Simulation summary

PET-MAD-S 1.6 (machine-learned potential) gives Mg6Pd2AlGa (Pmm2) (remark: doubtful: the cell and its end members may not have kept one structure) a formation energy referenced to the Pmmn phases of Mg3PdGa and Mg3PdAl of 1.526 meV/atom.